Computed values

Task: estimate the r2SCAN ΔSCF on r2SCAN+rVV10 geometries result for a surface Ru atom (bonded to 6 Al and 4 Ru, and to 2 C of the adsorbate; 0.2 Å above the adsorbate-free surface's top heavy atom) beside intact adsorbed tricarbonyl(1,3-cyclohexadiene)ruthenium on bare RuAl(110) (coverage 1.00 per nm²) (remark: its lab check passed, but had no case like this).
Answer: core-level Ru 3d5/2 binding-energy shift (relative to the substrate's own line) 0.58 eV, initial-state part of the Ru 3d5/2 shift (relative to the substrate's own line) 0.50 eV and final-state (screening) part of the Ru 3d5/2 shift (relative to the substrate's own line) 0.08 eV